When potassium at the aluminum position in ordered AlSb₀.₇₅As₀.₂₅ (P4̄3m, No. 215) (chemically ordered alloy) is calculated with HSE06, the distance between K and its nearest neighbor As in the -2 charge state is 2.94 angstrom and the K displacement from the ideal lattice site, charge state -2 is 0.89 angstrom.
We ran r²SCAN on an extra Mo atom in amorphous MgAl2O4 (charge +3, mean over cells' lowest sites) (remark: this method missed its lab check; a learned potential made the glass) and found that its nearest-neighbour distance from Mo is 2.04 angstrom.
We ran transition-state theory on HSE06-D3(BJ)//r²SCAN+rVV10 on the reaction O-SiMe2(OMe)* + H2O → O-SiMe2(OH)* + MeOH (co-reactant's ligand exchange; following O-H* + SiMe2(OMe)2 → O-SiMe2(OMe)* + MeOH; the grafted Si is bonded to one O of the surface) on α-cristobalite SiO2(101) with 4.9 single silanols per nm² (1.63 nm² cell) (remark: r2SCAN+rVV10 missed its lab check on barriers; a higher saddle may lie on the way) and found that its log10 of the rate constant (s⁻¹) for reaction from the adsorbed state at 300 °C is -0.1 and its log10 of the rate constant (s⁻¹) for reaction from the adsorbed state at 400 °C is 1.6.
We ran r²SCAN+rVV10 on wurtzite AlN with Ga on 8.33% of the cation sites and Lu on 8.33% of the cation sites (stress-free, one quasi-random Al40Ga4Lu4N48 cell, uniform polarization reversal through the layered hexagonal structure) and found that its mean anion–cation relative displacement is 1.182 angstrom and its Z* of an anion averaged over its travel is -2.97 e.